1. coincidence interface of Al(111) with Al-terminated α-Al2O3(0001), matched at 3:1 surface cells, rotated by 30°, Al2O3 strained by 2.8% and 2.8%: r2SCAN meta-GGA (remark: this method missed its lab check; an idealized interface) interfacial adhesion energy 0.91 J m⁻², W_sep, each face keeping its interfacial atoms 1.54 J m⁻²
2. via-interface model of hcp Ru(0001) below and above 7 atomic planes of Ti-terminated rock-salt TiN(111), listed from the bottom up, matched at 9:7:9 surface cells, strained by up to 1.6%, each crystal's close-packed rows turned from the last one's by 19° then 19°: DFT (PBEsol) (remark: the same calculation in r2SCAN missed its lab check; an idealized interface) Wa of the upper Ru/TiN interface 5.26 J m⁻²
3. Mo(110) under a methylated silica monolayer that faces it with 2 methyl groups and 2 hydroxyl groups per Si8O12 cell, a model of a low-k dielectric: r2SCAN meta-GGA (remark: not checked against measurements; an idealized interface) interfacial adhesion energy 0.065 J m⁻²
4. fcc Cu(001) / bcc Mo(001) junction, listed from the bottom up, matched at 8:5 surface cells, strained by up to 0.8%, each crystal's close-packed rows turned from the last one's by 18°: r2SCAN meta-GGA (remark: this method missed its lab check; an idealized interface; it has moments that may be an artifact) work of adhesion between lower copper and upper molybdenum 3.38 J m⁻²
5. the Ti-terminated rock-salt TiN(111) / MnP-type NiSi(010) junction, listed from the bottom up, matched at 15:4 surface cells, strained by up to 3%, each crystal's close-packed rows turned from the last one's by 6°: DFT (PBEsol) (remark: the same calculation in r2SCAN missed its lab check; an idealized interface) work of adhesion (W_adh) between the lower TiN slab and the upper NiSi slab 4.41 J m⁻²
6. fcc Cu(111) / Os2Al3-type Os2Al3(110) junction, listed from the bottom up, matched at 12:2 surface cells, strained by up to 2.3%, each crystal's close-packed rows turned from the last one's by 12°: r2SCAN meta-GGA (remark: this method missed its lab check; an idealized interface) Cu/Os₂Al₃ work of adhesion, Cu lower and Os₂Al₃ upper 3.17 J m⁻²
7. hcp Ru(0001) / Hf-terminated CuAl2-type Hf2Si(110) junction, listed from the bottom up, matched at 4:1 surface cells, strained by up to 2.3%, each crystal's close-packed rows turned from the last one's by 27°: r2SCAN meta-GGA (remark: this method missed its lab check; an idealized interface; it has moments that may be an artifact) Ru/Hf₂Si work of adhesion, Ru lower and Hf₂Si upper 4.44 J m⁻²
8. Ta-terminated (111) interface of NaCl-structure TaN with (111)-oriented FCC Cu, listed from the bottom up, matched at 9:13 surface cells, strained by up to 1.2%, each crystal's close-packed rows turned from the last one's by 14°: DFT (PBEsol) (remark: the same calculation in r2SCAN missed its lab check; an idealized interface) adhesion energy of copper on TaN 4.25 J m⁻²
9. the fcc Rh(111) / 4 atomic planes of rock-salt TaC(001) / fcc Rh(111) junction, listed from the bottom up, matched at 5:3:5 surface cells, strained by up to 2.9%, each crystal's close-packed rows turned from the last one's by 14° then 14°, the two leads aligned: DFT (PBEsol) (remark: the same calculation in r2SCAN missed its lab check; an idealized interface) Wa of the upper Rh/TaC interface 3.38 J m⁻²
10. hcp Ru(0001) / 7 atomic planes of N-terminated WC-type TaN(0001) / hcp Ru(0001) junction, listed from the bottom up, matched at 16:13:16 surface cells, strained by up to 1.4%, each crystal's close-packed rows turned from the last one's by 14° then 14°: r2SCAN meta-GGA (remark: this method missed its lab check; an idealized interface) Wa of the upper Ru/TaN interface 3.12 J m⁻²
11. the hcp Ru(0001) / D022 Al3Nb(112) junction, listed from the bottom up, matched at 13:3 surface cells, strained by up to 2%, each crystal's close-packed rows turned from the last one's by 21°: DFT (PBEsol) (remark: the same calculation in r2SCAN missed its lab check; an idealized interface) Ru/Al₃Nb work of adhesion, Ru lower and Al₃Nb upper 4.26 J m⁻²
12. bcc W(110)–bcc Mo(110)–bcc W(110) double-interface system with 2 Mo planes, listed from the bottom up, strained by up to 0.4%, close-packed rows parallel: r2SCAN meta-GGA (remark: this method missed its lab check; an idealized interface) adhesion energy per unit area between the Mo and the upper W 6.60 J m⁻²